First-principles data

- tetragonal (P42/nmc) Hf0.5Zr0.5O2 with La on 12.5% of the cation sites and compensating vacancies on 3.12% of the O sites, clamped to the polar phase's (111) plane at -2% biaxial strain, in its own lowest orientation, one quasi-random Hf14Zr14La4O62 cell: DFT-PBEsol (remark: the same calculation in r2SCAN+rVV10 missed its lab check; the tetragonal cell is distorted, and is tetragonal only on average) energy relative to the antipolar Pbca film -38.6 meV per formula unit
- tetragonal (P42/nmc) ZrO2 with Ga on 6.25% of the cation sites and compensating vacancies on 1.56% of the O sites, clamped to the polar phase's (111) plane at -3% biaxial strain, in its own lowest orientation, one quasi-random Zr30Ga2O63 cell: DFT-r2SCAN (remark: the same calculation in r2SCAN+rVV10 missed its lab check; the tetragonal cell has distorted in this method) energy relative to the antipolar Pbca film -61.3 meV per formula unit